Calculations on Mo on In's site next to Si on In's site in bixbyite In2O3 (Ia-3) (charge +2, spin 1, on the In site with 6 O at a mean 2.19 Å and the In site with 6 O at a mean 2.19 Å, about C1 symmetry, nucleus: Mo with 6 O at 1.92 to 2.27 Å, part of the defect and with the most spin) with DD-PBE0 on HSE06 geometries (remark: not checked against measurements) yield a ⁹⁵Mo nuclear quadrupole coupling constant of 7.24 MHz. With r2SCAN+rVV10 on rev-vdW-DF2 geometries, we obtain for an ordered monolayer of the thiol C11H24OS (R-SH → RS* + ½ H2, R = 11-hydroxyundecyl) on bare RuAl(110) (5.32 molecules per nm², 2 per cell) (remark: not checked against measurements; r2SCAN+rVV10's magnetism here may be an artefact) a per-molecule reaction energy ΔEr (from the uncoated surface and gaseous reactant, ΔEr < 0 favorable) of -3.12 eV and a substrate workfunction (WF) before SAM deposition of 4.81 eV. With r2SCAN meta-GGA, we obtain for interstitial H at the Zn core of the 30° Shockley partial in zinc telluride (F-43m, No. 216) (Burgers vector 1/6⟨112⟩, line along ⟨110⟩, glide plane (111), core structure: glide set, unreconstructed, one defect per 17.3 Å of line) (remark: this method missed its lab check in Si; includes the potential of a charged line, which depends on the cell) a binding energy to the dislocation (positive = attractive) for a mid-gap Fermi level, charge state -1 at the core and +1 in the bulk of 2.14 eV and a binding energy to the dislocation in charge state -1 (positive = attractive) of 1.99 eV. With HSE06 ΔSCF on r2SCAN+rVV10 geometries, we obtain for an O atom (in COS; bonded to C, and to Hf of the surface; accepting an H bond from O) of reacted COS (turned into CHO2S (with OH from the slab, on Hf)) on hydroxylated (-111) face of monoclinic-phase HfO2 bearing 2.3 terminal and 2.3 bridging OH groups per square nanometer (coverage = 0.76/nm2) (remark: not checked against measurements; other products may be lower) an O 1s BE shift (reference: O attached to C in COS vapor) of -2.88 eV. With LC-ωPBE-D3(BJ)/SMD//B3LYP-D4, we obtain for the aqueous oxidation of the Si-Si bond of SiH2(NH2)-SiH3 (a cluster model of silicon-rich nitride) by peracetic acid (3 further explicit waters, etchant at 1 mol/L, multistep oxidation) (remark: this method missed its lab check) a free energy ΔG of the reaction intermediate referenced to infinitely separated reactants (adduct, 25 °C) of -18.7 kJ mol⁻¹, a TS2 Gibbs energy relative to the reactant asymptote, 2 Si-O bonds forming, Si-Si breaking and O-O breaking, 25 °C of 44.7 kJ mol⁻¹ and a Gibbs energy ΔG of the post-reactive complex relative to the reactants at infinite separation (25 °C) of -551.5 kJ mol⁻¹. Calculations on an O–O defect pair (O_i–O_i) in zinc-blende Si0.5Ge0.5 (an ordered alloy, charge 0, Cs symmetry, local vibrational mode: the highest of 7, mainly a stretch of Si-O) with r2SCAN meta-GGA yield a mode kinetic energy fraction on one of the two defect O atoms of 0.70, a fraction of the mode's kinetic energy on a Si atom 1.61 Å from the defect's O atom of 0.27 and a vibration angle from a ⟨111⟩ direction for one of the two defect O atoms of 20 °. Calculations on Fe(CO)4(PF3)⁺ → CO⁺ + Fe(CO)3(PF3) (gas phase) with ωB97M-V//ωB97X-D3(BJ) (remark: not checked against measurements; the double hybrid and the other functionals disagree; a ground state's spin is unsure) yield a ΔE_diss(0 K) of 8.21 eV. With HSE06 ΔSCF on r2SCAN geometries, we obtain for an O atom (neighbours In at 2.06 Å (which has 6 O), In at 2.09 Å (5 O), In at 2.12 Å (6 O), In at 2.36 Å (6 O)) in amorphous In-Ga oxide (In:Ga = 2:1) (defect-free, quenched sample 4) (remark: not checked against measurements; a learned potential made the glass) an O 1s BE shift vs. mean O BE of the defect-free film of -0.07 eV. With B3LYP-D4/C-PCM, we obtain for the intermediate in the aqueous cleavage of the Si-B bond of SiH2(OH)-BH3⁻ (a cluster model of boron-doped silicon) by HF2⁻ with NH4⁺ (3 further explicit waters, etchant at 1 mol/L, its parts already together, direct path with no adduct; at this point: with the bond whole) a length of the Si–B bond to the leaving group of 2.259 Å. Calculations on the gas-phase dissociation Hf(OMe)3(OSiMe3)⁺ → Hf(OMe)3⁺ + OSiMe3 with ωB97M-V//ωB97X-D3(BJ) (remark: not checked against measurements) yield a ΔE_diss(0 K) of 3.10 eV. With ωB97M-V/SMD//B3LYP-D4, we obtain for the aqueous cleavage of the Si-O bond of Si(OH)3-OSi(CH3)3 (a cluster model of a silylated oxide or low-k film) by water (pure water, 3 explicit water molecules added, via the associative pathway) (remark: this method missed its lab check) a relative Gibbs energy of the pre-reactive complex (25 °C, separated reactants as zero) of 12.1 kJ mol⁻¹, a Gibbs free energy of the first intermediate (adduct) relative to the separated reactants at 25 °C of 99.0 kJ mol⁻¹, a relative free energy at 25 °C of the adduct formed as the second intermediate, with the sum of the isolated reactants set to zero of 77.7 kJ mol⁻¹ and a Gibbs energy ΔG of the post-reactive complex relative to the reactants at infinite separation (25 °C) of 26.6 kJ mol⁻¹. Calculations on a single Zr atom adsorbed at an A-type, square-microfaceted step of Pt(111) with transition-state theory on r2SCAN+rVV10 with PBEsol's prefactor (remark: this method missed its lab check on barriers; the adatom is metastable, as it's lower once it enters or rearranges the surface; the slab's magnetism may be an artefact) yield an intralayer hop rate per path on the terrace, 25 °C of 1.4e+10 s⁻¹, an intralayer hop rate per path on the terrace, 100 °C of 4.1e+10 s⁻¹ and an intralayer hop rate per path on the terrace, 250 °C of 1.4e+11 s⁻¹. Calculations on the reaction Ir(C2H4)2(acac)* → Ir(CH3C(O)CC(CH3)O)(C2H4)2* + H* on Ir(111) precovered with 5.6 CO per nm² (1.61 nm² cell, acac: acetylacetonate) with optB88-vdW//rev-vdW-DF2 (remark: the same calculation in rev-vdW-DF2 missed its lab check on clean surfaces' barriers; the barrier may be too high, as the path starts above the reactants' lowest state; it binds differently on the clean surface) yield a TS energy shift, covered minus clean surface, gas-referenced of 1.20 eV. Calculations on dissolved Bi in ditantalum carbide (P-3m1, No. 164) (chemical potentials bounded by the elemental phases or spontaneous vacancy formation, competing compounds not considered) with optB86b-vdW on r2SCAN geometries (remark: the same calculation in r2SCAN missed its lab check) yield an activation energy for Ta-vacancy-mediated diffusion at equilibrium under Ta-rich conditions, referenced to the most stable site of 8.21 eV and an activation energy for Ta-vacancy-mediated diffusion at equilibrium under C-rich conditions, referenced to the most stable site of 7.21 eV. Calculations on the gas-phase protolysis TaBr2Cl3 + HCl → TaBrCl4 + HBr with ωB97X-D3(BJ) yield a reaction entropy ΔSr (298 K, 1 bar) of 2.2 J/(mol K) and a change in zero-point energy on reaction of -0.6 kJ mol⁻¹. With HSE06 hybrid DFT, we obtain for a Fe–H defect pair (Fe_Ga–H_i) in α-gallium mononitride (net spin moment: 5 μB for charge +1, 4 μB for charge 0, metastable defect configuration for charge +1) (remark: the carrier changes its orbital on the way; one vibration describes it poorly; such barriers missed their lab check, and real ones can be far lower) a ΔEb for e⁻ capture (Marcus), initial charge state +1 of 0.36 eV, a classical hole capture barrier at charge 0 from the configuration coordinate diagram of 0.26 eV and a Marcus hole-capture barrier, q = 0 of 0.00 eV. Calculations on an MFM capacitor at V = 0 (film: Pca21 Hf0.5Zr0.5O2 (001), both electrodes: TiN (111) with Ti termination) (8 cation planes thick, ordered alloy, rock-salt TiN strained to fit the film, single domain, polarization counted from cubic fluorite, with Ge in place of all the outermost cations at its top interface, polarized away from the top interface) with HSE06 band edges on the r2SCAN+rVV10 line-up (remark: this method missed its lab check; an interface reacted; the film became distorted at an interface) yield an n-type Schottky barrier with polarisation pointing away from the interface of 2.78 eV, a φBn at the interface where P points from the film into the electrode of 0.91 eV, a p-type Schottky barrier with polarisation pointing away from the interface of 3.02 eV and a p-type Schottky barrier with polarisation pointing towards the interface of 4.89 eV. Calculations on an O atom (neighbours Ga at 1.80 Å (which has 4 O), Ga at 1.86 Å (4 O), Ga at 2.27 Å (4 O); 2.59 Å from the defect) at an O vacancy (charge 0; the missing O was bonded to 2 In and 1 Ga; nearest metals Ga at 1.4 Å, In at 2.0 Å, In at 2.0 Å, Ga at 3.1 Å and Zn at 3.1 Å) in reduced-density amorphous InGaZnO4 (ρ = 4.75 g cm⁻³) with r2SCAN with a full core hole (remark: such values missed their lab check; a learned potential made the glass) yield an O K-edge NEXAFS onset shift referenced to the same atom without the defect of -1.38 eV and a change in oxygen K-edge X-ray absorption centroid energy from that of the same atom without the defect of -0.36 eV. Calculations on ZnSe (F-43m) with I on 3.12% of the Se sites (6.9×10²⁰ cm⁻³) (periodic array of neutral dopants, at the undoped r2SCAN lattice, no spin-orbit coupling) with LAK on r2SCAN geometries (remark: not checked against measurements) yield an electron–dopant coupling strength (RMS matrix element × cell volume, Δk = 0.55 Å⁻¹, 1.38 eV from the CB edge) of 22 eV Å³. With DFT (PBEsol), we obtain for diffusion of the interstitial B along the Σ9 (221)[1-10] symmetric tilt grain boundary in CsCl-type NiAl (remark: not checked against measurements; some host atoms leave their sites in the lowest form) a point-defect segregation energy from bulk NiAl (negative if exothermic) of -1.93 eV. Calculations on a Be–Se defect pair (Be_In–Se_P) in cubic indium monophosphide (F-43m, No. 216) (charge 0, C3v symmetry, local vibrational mode: the 4th highest of 4, 2-fold degenerate, in a phonon gap) with r2SCAN meta-GGA yield a mode KE fraction on one P at 2.23 Å from defect Be (max. of 3 values) of 0.23, a fraction of the mode's kinetic energy on a P atom 2.23 Å from the defect's Be atom (2nd largest fraction among 3 such atoms) of 0.21, a 3rd highest kinetic energy distribution (KED) fraction among the 3 phosphorus atoms 2.23 Å from the defect's beryllium of 0.17 and a fraction of the mode's kinetic energy localized on the defect's Be atom of 0.13. Calculations on a Ga–vacancy defect pair (Ga_Al–V_O) in corundum (aluminum(III) oxide) (lowest-energy configuration for each charge state) with DD-r2SCAN (remark: its two charges lie on unlike sites or axes; not checked against measurements) yield a (2+/0) thermodynamic transition level above the valence band edge of 4.29 eV, a pressure coefficient of the (+2/0) transition level relative to the valence band maximum of -15 meV/GPa and a pressure coefficient of EC − ε(+2/0) of 66 meV/GPa. With PBEsol on r2SCAN geometries, we obtain for an extra Rh atom in phosphosilicate glass with one P to eight Si (charge state +3, EF at midgap, averaged over the lowest-energy site of each cell) (remark: not checked against measurements; the glass is a bond-switching model) an insertion energy relative to bulk Rh of 9.61 eV and a solution energy (atomic Rh reference) of 2.93 eV. Calculations on interstitial H near the interface of SiO2 on relaxed Si0.75Ge0.25(001) (0.2 Å into the Si0.75Ge0.25 from interface 1, 2 Si neighbours at charge +1, 1 Si at charge -1) with HSE06 hybrid DFT (remark: one site in one model) yield a total spin moment in charge state 0 of 1 Bohr magnetons, a length of the shortest bond formed by the H atom, with Si, charge state 0 of 1.487 Å, a partial charge of the hydrogen atom from intrinsic atomic orbitals, charge state 0 of -0.18 e and a largest atomic Hirshfeld spin population, on Si, charge state 0 of 0.44 Bohr magnetons.